Calculated properties

Formula  Case  Functional  Remark  Result
α-cristobalite SiO2(101) with 4.9 single silanols per nm²  band of the rock of CH3 bonded to Si (mixed with the antisymmetric Si-C stretch of CH3 bonded to Si; the 2nd highest in wavenumber of 3 such; 2 modes per cell) at the reacting site before the step O-SiMe3* + BCl3 → O-BCl2* + SiMe3Cl (earlier: SiMe3(NMe2) binds at O-H and loses NMe2 as HNMe2), 1.6 nm² cell  DFT (PBEsol)  not checked against measurements; rough, from few k-points  IR intensity per cell summed over both in-plane directions 74 km/mol
amorphous Si$_{3}$N$_{4}$ surface terminated with 4.3 NH$_{2}$ and 4.3 NH groups per nm²  band of the torsion of NH2 bonded to Si (mixed with the wag of NH2 bonded to Si; one mode per cell) at the reacting site after the step N-H* + HfCl4 → N-HfCl3* + HCl, A$_{cell}$ = 1.2 nm²  DFT (PBEsol)  not checked against measurements; one small patch, and a learned potential made the glass; the product may have lower forms; less sure, as it couples to atoms that were held  IR intensity per cell with the field normal to the surface 0.6 km/mol
hydroxylated monoclinic HfO2(-111), with 2.3 terminal OH and 2.3 bridging OH per nm²  band of the Hf-F stretch of F bonded to Hf and Mo (mixed with the skeletal bend at Mo bonded to five F and two O; Hf-O stretch of OH bonded to two Hf; the lower in wavenumber of 2 such; one mode per cell) at the reacting site before the step O-MoF5* + H2O → O-MoF4(OH)* + HF (earlier: MoF6 binds at O-H and loses F as HF), 1.3 nm² cell  DFT (PBEsol)  not checked against measurements; other bonds also changed, which the equation doesn't show; less sure, as it couples to atoms that were held; rough, from few k-points  IR intensity per cell summed over both in-plane directions 38 km/mol
H-terminated Si(100)-(2×1) (one H per dimer atom)  band of the bend of SiH bonded to three Si (2 modes per cell) at the reacting site before the step Si-H* + HfCl4 → Si-HfCl3* + HCl, A$_{cell}$ = 1.2 nm²  r²SCAN+rVV10  not checked against measurements  IR intensity per cell with the field normal to the surface 0.2 km/mol
hydroxylated α-Al$_{2}$O$_{3}$(0001) slab bearing 15.3 bridging OH per square nanometer of surface  band of the skeletal bend at CH bonded to two C and Ru (mixed with the antisymmetric Ru-C stretch of CH bonded to two C and Ru; 2 modes per cell) at the reacting site after the step O-H* + RuCp2 → O-Ru(C5H5)* + CpH, A$_{cell}$ = 1.4 nm²  rev-vdW-DF2  not checked against measurements; the product may have lower forms  IR intensity per cell with the field normal to the surface 6.1 km/mol
otherwise H-covered Ge(110)  band of the Ge-H stretch of GeH bonded to three Ge (2 modes per cell) beside the reacting site before the step BH3(g) → BH2* + H* (at two bonded surface atoms (bare Ge and bare Ge)), 1.4 nm² cell  r²SCAN+rVV10  not checked against measurements  IR intensity per cell with the field normal to the surface 35 km/mol
clean Si$_{0.5}$Ge$_{0.5}$(001) with the 2×1 reconstruction  band of the scissor of BH2 bonded to Si (one mode per cell) at the reacting site after the step BH3(g) → BH2* + H* (at the two atoms of one dimer (bare Si and bare Si)), A$_{cell}$ = 2.5 nm²  rev-vdW-DF2  not checked against measurements; the product may have lower forms  IR intensity per cell with the field normal to the surface 12 km/mol
(NH$_{2}$ + H)/AlN(10-10) at full coverage (one NH$_{2}$ atop each surface Al, one H atop each surface N)  band of the symmetric N-H stretch of weakly hydrogen-bonded NH2 bonded to Hf (one mode per cell) at the reacting site before the step N-H* + N-Hf(NH2)3* → (N)2Hf(NH2)2* + NH3 (earlier: HfCl4 binds at N-H and loses Cl as HCl, then NH3 replaces the grafted group's Cl with NH2, releasing HCl (three times)), A$_{cell}$ = 0.9 nm²  DFT (PBEsol)  not checked against measurements; another conformer than in r2SCAN+rVV10  IR intensity per cell with the field normal to the surface 14 km/mol
clean Mo(110)  band of the in-plane vibration of H bonded to three Mo (mixed with the up-and-down vibration of H bonded to three Mo; the higher in wavenumber of 2 such; one mode per cell) at the reacting site after the step H2O → OH* + H* (H2O dissociates at a bond to H), A$_{cell}$ = 1.1 nm²  DFT (PBEsol)  not checked against measurements; the product may have lower forms  IR intensity per cell with the field normal to the surface 0.2 km/mol
clean Ir(111)  band of the scissor of CH2 bonded to two C (2 modes per cell) at the reacting site after the step Ru(EtCp)2 → C14H17Ru* + H* (Ru(EtCp)2 dissociates at a C-H bond of an ethyl's CH3), A$_{cell}$ = 1.0 nm²  DFT (PBEsol)  not checked against measurements; the product may have lower forms  IR intensity per cell with the field normal to the surface 2.6 km/mol
bare Ru(0001)  band of the antisymmetric W-F stretch of F bonded to Ru and W (one mode per cell) at the reacting site after the step WF5* → WF4* + F* (earlier: WF6 dissociates at its bond to F), 1.0 nm² cell  DFT (PBEsol)  not checked against measurements; the product may have lower forms  IR intensity per cell with the field normal to the surface 0.1 km/mol
amorphous InGaZnO4 with 6.9 OH per nm²  band of the rock of CH3 bonded to Si (the highest in wavenumber of 3 such; 3 modes per cell) at the reacting site after the step O-H* + SiMe3(NMe2) → O-SiMe3* + HNMe2, 1.2 nm² cell  DFT (PBEsol)  not checked against measurements; one small patch, and a learned potential made the glass; the product may have lower forms; rough, from few k-points  IR intensity per cell summed over both in-plane directions 250 km/mol